Calculated properties

revPBE predicts that NbP (niobium phosphide) (P-6m2) (remark: doubtful: it includes the strain energy of another functional's geometry) has a relative energy vs. the I41md polymorph of 7.46 meV per atom.